DFT results

crystal & space group & functional & shear modulus [GPa] & Young's modulus [GPa] \\
\hline
C14 Laves phase NbFe2 & - & r²SCAN & 94 & 238 \\
Sc2Hf2Mn6NiAl & P-3m1 & r²SCAN & 74 & 174 \\
orthorhombic TiGeO4 & Cmcm, no. 63 & r²SCAN & 65 & 162 \\
rhombohedral nickel subselenide & - & r²SCAN & 54 & 140 \\
hexagonal Fe3Ni17Ge4 & P-62m, no. 189 & r²SCAN & 71 & 190 \\
rhombohedral Fe5Pt2 & R-3m, no. 166 & r²SCAN & 67 & 181 \\
trigonal BiMn2O6 & P-31m, no. 162 & r2SCAN+U & 90 & 231 \\
orthorhombic TaOsSi & Pnma, no. 62 & r²SCAN & 125 & 326 \\